Computed values

rMGGAC predicts that Ga3NP2 (I-4m2, No. 119) (-2% uniaxial deformation along [001]) has a calculated energy gap of 1.2 eV.
HSE06+D3(BJ) gives gamma′-GaSe a calculated energy gap of 1.7 eV. In the lab, GaSe (phase not stated) shows a band gap of 2.13 eV (0 K).
AM05 gives Ti3N4 (R-3m, No. 166) a calculated energy gap of 0.0 eV. As measured, Ti3N4 (phase not stated) has an optical gap of 0.93 eV.
HSE06 hybrid DFT gives SnCd4Se5 (I-4) (+1% biaxial strain in the (001) plane) a calculated energy gap of 1.9 eV.
PBEsol+D3(BJ) gives CuZn3Te4 (P-43m) (-2% biaxial strain in the (110) plane) a calculated energy gap of 0.0 eV.
HSE06 hybrid DFT gives BaMgCu2Al2 (P-3m1, No. 164) a calculated energy gap of 0.0 eV.
HSE06 hybrid DFT predicts that NaBrF2 (P63/mmc, No. 194) (-1.5% uniaxial deformation along [0001]) has a calculated energy gap of 3.3 eV.
WC predicts that Zr3AuZn2 (P4/mmm, No. 123) has a calculated energy gap of 0.0 eV.